DFT results

We ran r2SCAN-D4/SMD//B3LYP-D4 on the aqueous cleavage of the Sc-O bond of ScCl2(H2O)-OSc(OH)2(H2O) (a cluster model of Sc2O3) by F⁻ (3 further explicit waters, etchant at 1 mol/L, a path on which the metal first binds the new group) (remark: this method missed its lab check; another path, with a much lower barrier, may be taken instead; the metal has fewer neighbors than in many solids, so may react far more easily than its film; the metal may hold too few waters; ωB97M-V's barriers on metals are below measured ones; forms with a further bridge, which can be much lower, were left out) and found that its Gibbs free energy of activation ΔG‡ at 25 °C for the greatest climb from the reactants or any previously reached minimum is 41.4 kJ mol⁻¹ and its log10 of the reaction rate per bond in 1/s from the Eyring equation at 25 °C with 1 M etchant is 5.5. We ran ωB97M-V/SMD//B3LYP-D4 on the cleavage of the Si–N bond of the silicon nitride cluster model Si(NH2)2(OH)-NHSiH3 by HF in aqueous solution (microsolvated by 6 extra waters, 1 mol/L etchant, associative route) (remark: this method missed its lab check; probably overstates the barrier, as another protonated group would leave first; ωB97M-V's Si-N barriers are far below those from measured etch rates) and found that its Gibbs free energy of activation ΔG‡ at 25 °C for the greatest climb from the reactants or any previously reached minimum is 35.9 kJ mol⁻¹ and its log10 of the reaction rate per bond in 1/s from the Eyring equation at 25 °C with 1 M etchant is 6.5. When the aqueous cleavage of the Si-O bond of Si(OH)2-O in the ring Si(OH)2O(SiH2O)3 (a cluster model of SiO2) by HF with H3PO4 (3 further explicit waters, etchant at 1 mol/L, its parts already together, associative path) is calculated with ωB97M-V/C-PCM//B3LYP-D4 (remark: this method missed its lab check), the Gibbs free energy of activation ΔG‡ at 25 °C for the greatest climb from the reactants or any previously reached minimum is 65.5 kJ mol⁻¹ and the common logarithm of the transition-state theory (TST) rate per bond per second with 1 molar pre-associated etchant at 25 °C is 1.3. We ran PBE0-D3(BJ)/SMD//B3LYP-D4 on the aqueous cleavage of the Ti-O bond of Ti(OH)3-OTi(OH)3 (a cluster model of TiO2) by F⁻ (2 further explicit waters, etchant at 1 mol/L, an alternative to the lowest path found, a path on which the metal first binds the new group) (remark: this method missed its lab check; the metal has fewer neighbors than in many solids, so may react far more easily than its film; the metal may hold too few waters; ωB97M-V's barriers on metals are below measured ones; forms with a further bridge, which can be much lower, were left out) and found that its Gibbs free energy of activation ΔG‡ at 25 °C for the greatest climb from the reactants or any previously reached minimum is 46.7 kJ mol⁻¹. We ran ωB97M-V/C-PCM//B3LYP-D4 on the oxidative attack of H2O2 on the Si–Ge bond of the SiH2(GeH3)–GeH3 cluster model of SiGe in water (microsolvated by 2 additional H2O, c(etchant) = 1 mol/L, oxidation in multiple steps) (remark: this method missed its lab check; ωB97M-V's barriers for Ge and SiGe are far above those from measured etch rates) and found that its Gibbs free energy of activation ΔG‡ at 25 °C for the greatest climb from the reactants or any previously reached minimum is 135.3 kJ mol⁻¹ and its log10 of the reaction rate per bond in 1/s from the Eyring equation at 25 °C with 1 M etchant is -10.9. We ran r2SCAN-D4/SMD//B3LYP-D4 on the cleavage of the Si–Si bond in the Si cluster model SiF3-SiH2F by aqueous HF2⁻ (microsolvated by 3 extra waters, 1 mol/L etchant, associative route) (remark: this method missed its lab check) and found that its Gibbs free energy of activation ΔG‡ at 25 °C for the greatest climb from the reactants or any previously reached minimum is 53.8 kJ mol⁻¹ and its log10 of the reaction rate per bond in 1/s from the Eyring equation at 25 °C with 1 M etchant is 3.4. We ran LC-ωPBE-D3(BJ)/SMD//B3LYP-D4 on the breaking of the Si-N bond of the SiN_x model cluster Si(OH)F2-NHSiH3 by the H3PO4/H3O⁺ pair in water (associative reaction path, 1 M etchant as a preformed complex, 3 added explicit waters) (remark: this method missed its lab check; ωB97M-V's Si-N barriers are far below those from measured etch rates) and found that its Gibbs free energy of activation ΔG‡ at 25 °C for the greatest climb from the reactants or any previously reached minimum is 55.7 kJ mol⁻¹ and its common logarithm of the transition-state theory (TST) rate per bond per second with 1 molar pre-associated etchant at 25 °C is 3.0. We ran r2SCAN-D4/SMD//B3LYP-D4 on the aqueous cleavage of the Si-H bond of Si(OSiH3)(SiH3)2-H (a cluster model of silicon's native oxide) by F⁻ with NH4⁺ (associative reaction path, 1 M etchant as a preformed complex, 3 added explicit waters) (remark: this method missed its lab check) and found that its Gibbs free energy of activation ΔG‡ at 25 °C for the greatest climb from the reactants or any previously reached minimum is 59.8 kJ mol⁻¹ and its common logarithm of the transition-state theory (TST) rate per bond per second with 1 molar pre-associated etchant at 25 °C is 2.3. When aqueous acid attack by H3O⁺ on cluster-modeled low-k organosilicate (Si(OH)3-CH3) with hydrolytic Si-C bond rupture (1 further explicit water, etchant at 1 mol/L, an alternative to the lowest path found, direct path with no adduct) is calculated with r2SCAN-D4/SMD//B3LYP-D4 (remark: this method missed its lab check; with so few waters the barrier may be far off), the Gibbs free energy of activation ΔG‡ at 25 °C for the greatest climb from the reactants or any previously reached minimum is 158.8 kJ mol⁻¹. When hydrolysis of the Si–O bond in Si(OH)3-OSn(OH)3 (tin silicate cluster model) by water in aqueous solution (associative route in pure H₂O, 3 explicit waters in addition to the reactants) is calculated with PBE0-D3(BJ)/SMD//B3LYP-D4 (remark: this method missed its lab check; the metal has fewer neighbors than in many solids, so may react far more easily than its film; the metal may hold too few waters; forms with a further bridge, which can be much lower, were left out), the Gibbs free energy of activation ΔG‡ at 25 °C for the greatest climb from the reactants or any previously reached minimum is 65.1 kJ mol⁻¹ and the common logarithm of the transition-state theory (TST) rate per bond per second in pure water at 25 °C is 1.4. When the aqueous cleavage of the Si-H bond of Si-H on the dimer of a nine-atom cage cut from Si(100) and capped with H (a cluster model of silicon) by water (helped by NH3) (1 M etchant, 3 more waters treated explicitly, associative channel, distinct from the lowest-lying path found) is calculated with PBE0-D3(BJ)/SMD//B3LYP-D4 (remark: this method missed its lab check), the Gibbs free energy of activation ΔG‡ at 25 °C for the greatest climb from the reactants or any previously reached minimum is 101.1 kJ mol⁻¹. We ran ωB97M-V/C-PCM//B3LYP-D4 on the cleavage of the Si–Si bond in the Si cluster model SiH2(SiH3)-SiH3 by aqueous OH⁻ (no extra explicit H2O, [etchant] = 1 M, associative mechanism) (remark: this method missed its lab check; with so few waters the barrier may be far off) and found that its Gibbs free energy of activation ΔG‡ at 25 °C for the greatest climb from the reactants or any previously reached minimum is 22.6 kJ mol⁻¹ and its log10 of the reaction rate per bond in 1/s from the Eyring equation at 25 °C with 1 M etchant is 8.8. When aqueous-phase scission of the germanium–oxygen bond in Ge(OGeH3)2(OH)-OGeH3 (a molecular model for GeO2) by the HF2⁻ ion (microsolvated by 3 extra waters, 1 mol/L etchant, associative route) is calculated with ωB97M-V/C-PCM//B3LYP-D4 (remark: this method missed its lab check), the Gibbs free energy of activation ΔG‡ at 25 °C for the greatest climb from the reactants or any previously reached minimum is 33.9 kJ mol⁻¹ and the log10 of the reaction rate per bond in 1/s from the Eyring equation at 25 °C with 1 M etchant is 6.9. When the aqueous cleavage of the Ge-O bond of GeF3-OGe(OH)3 (a cluster model of GeO2) by HF2⁻ (3 further explicit waters, etchant at 1 mol/L, associative path) is calculated with LC-ωPBE-D3(BJ)/SMD//B3LYP-D4 (remark: this method missed its lab check), the Δ‡G at 25 °C (greatest increase from the reactants or any preceding local minimum, counting those off the path) is 50.5 kJ mol⁻¹ and the log10 of the reaction rate per bond in 1/s from the Eyring equation at 25 °C with 1 M etchant is 3.9. When the aqueous cleavage of the Si-O bond of Si(CH3)2(OH)-OSiH3 (a cluster model of a low-k organosilicate) by HF with HCl (3 further explicit waters, etchant at 1 mol/L, its parts already together, associative path) is calculated with LC-ωPBE-D3(BJ)/SMD//B3LYP-D4 (remark: this method missed its lab check), the Gibbs free energy of activation ΔG‡ at 25 °C for the greatest climb from the reactants or any previously reached minimum is 65.0 kJ mol⁻¹ and the common logarithm of the transition-state theory (TST) rate per bond per second with 1 molar pre-associated etchant at 25 °C is 1.4. We ran LC-ωPBE-D3(BJ)/SMD//B3LYP-D4 on the aqueous cleavage of the Si-Ge bond of Si(OH)2-Ge on an edge of a ten-atom cage cut from silicon and capped with H, as on a (100) face, with Si elsewhere (a cluster model of SiGe) by HF2⁻ (microsolvated by 3 extra waters, 1 mol/L etchant, associative route) (remark: this method missed its lab check; ωB97M-V's barriers for Ge and SiGe are far above those from measured etch rates) and found that its Gibbs free energy of activation ΔG‡ at 25 °C for the greatest climb from the reactants or any previously reached minimum is 52.4 kJ mol⁻¹ and its log10 of the reaction rate per bond in 1/s from the Eyring equation at 25 °C with 1 M etchant is 3.6. We ran ωB97M-V/SMD//B3LYP-D4 on the cleavage by HF with HCl of the Si–N bond of Si(OSiH3)2(NH2)–NHSiH3, a silicon oxynitride cluster, in aqueous medium (associative reaction path, 1 M etchant as a preformed complex, 3 added explicit waters) (remark: this method missed its lab check; probably overstates the barrier, as another protonated group would leave first; another path, with a much lower barrier, may be taken instead; ωB97M-V's Si-N barriers are far below those from measured etch rates) and found that its Gibbs free energy of activation ΔG‡ at 25 °C for the greatest climb from the reactants or any previously reached minimum is 33.7 kJ mol⁻¹ and its common logarithm of the transition-state theory (TST) rate per bond per second with 1 molar pre-associated etchant at 25 °C is 6.9. We ran ωB97M-V/C-PCM//B3LYP-D4 on Ge-H cleavage by NH2O⁻(aq) in GeH3-H (3 extra explicit H2O, [etchant] = 1 M, direct route, no adduct) (remark: this method missed its lab check; a lower path may exist; ωB97M-V's barriers for Ge and SiGe are far above those from measured etch rates) and found that its Gibbs free energy of activation ΔG‡ at 25 °C for the greatest climb from the reactants or any previously reached minimum is 119.8 kJ mol⁻¹ and its log10 of the reaction rate per bond in 1/s from the Eyring equation at 25 °C with 1 M etchant is -8.2. When the breaking of the Si-N bond of the SiN_x model cluster Si(NHSiH3)(NH2)2-NHSiH3 by the H3PO4/H3O⁺ pair in water (associative reaction path, 1 M etchant as a preformed complex, 3 added explicit waters) is calculated with ωB97M-V/C-PCM//B3LYP-D4 (remark: this method missed its lab check; probably overstates the barrier, as another protonated group would leave first; ωB97M-V's Si-N barriers are far below those from measured etch rates), the Gibbs free energy of activation ΔG‡ at 25 °C for the greatest climb from the reactants or any previously reached minimum is 47.2 kJ mol⁻¹ and the common logarithm of the transition-state theory (TST) rate per bond per second with 1 molar pre-associated etchant at 25 °C is 4.5. We ran ωB97M-V/C-PCM//B3LYP-D4 on the aqueous cleavage of the Ge-Ge bond of GeH2-Ge on an edge of a ten-atom cage cut from germanium and capped with H, as on a (100) face (a cluster model of germanium) by HF (3 extra explicit H2O, [etchant] = 1 M, direct route, no adduct) (remark: this method missed its lab check; ωB97M-V's barriers for Ge and SiGe are far above those from measured etch rates) and found that its Gibbs free energy of activation ΔG‡ at 25 °C for the greatest climb from the reactants or any previously reached minimum is 173.0 kJ mol⁻¹ and its log10 of the reaction rate per bond in 1/s from the Eyring equation at 25 °C with 1 M etchant is -17.5. We ran PBE0-D3(BJ)/SMD//B3LYP-D4 on HF2⁻-induced Si–O bond scission in Si(CH3)(OH)2–OSiH3 (low-k OSG cluster model) in aqueous solution (microsolvated by 4 extra waters, 1 mol/L etchant, associative route) (remark: this method missed its lab check) and found that its Gibbs free energy of activation ΔG‡ at 25 °C for the greatest climb from the reactants or any previously reached minimum is 56.7 kJ mol⁻¹ and its log10 of the reaction rate per bond in 1/s from the Eyring equation at 25 °C with 1 M etchant is 2.9. We ran r2SCAN-D4/SMD//B3LYP-D4 on the aqueous cleavage of the Ge-Ge bond of GeH(OH)2-GeH3 (a cluster model of germanium) by HF with H3O⁺ (3 further explicit waters, etchant at 1 mol/L, its parts already together, associative path) (remark: this method missed its lab check; ωB97M-V's barriers for Ge and SiGe are far above those from measured etch rates) and found that its Δ‡G at 25 °C (greatest increase from the reactants or any preceding local minimum, counting those off the path) is 153.7 kJ mol⁻¹ and its common logarithm of the transition-state theory (TST) rate per bond per second with 1 molar pre-associated etchant at 25 °C is -14.1. We ran PBE0-D3(BJ)/SMD//B3LYP-D4 on the aqueous oxidation of the Si-Ge bond of Si(GeH3)(OH)2-GeH3 (a cluster model of SiGe) by H2O2 (6 further explicit waters, etchant at 1 mol/L, multistep oxidation) (remark: this method missed its lab check; ωB97M-V's barriers for Ge and SiGe are far above those from measured etch rates) and found that its Gibbs free energy of activation ΔG‡ at 25 °C for the greatest climb from the reactants or any previously reached minimum is 67.5 kJ mol⁻¹ and its log10 of the reaction rate per bond in 1/s from the Eyring equation at 25 °C with 1 M etchant is 1.0. When aqueous-phase scission of the tungsten–oxygen bond in WO2(OH)-OWO2OH (a molecular model for WO3) by the OH⁻ ion (with 3 extra water molecules treated explicitly, 1 mol L⁻¹ etchant, via hydrolysis) is calculated with LC-ωPBE-D3(BJ)/SMD//B3LYP-D4 (remark: this method missed its lab check; the vibrations don't confirm a saddle; the metal has fewer neighbors than in many solids, so may react far more easily than its film; the metal may hold too few waters; ωB97M-V's barriers on metals are below measured ones; forms with a further bridge, which can be much lower, were left out), the Gibbs free energy of activation ΔG‡ at 25 °C for the greatest climb from the reactants or any previously reached minimum is 37.1 kJ mol⁻¹ and the log10 of the reaction rate per bond in 1/s from the Eyring equation at 25 °C with 1 M etchant is 6.3.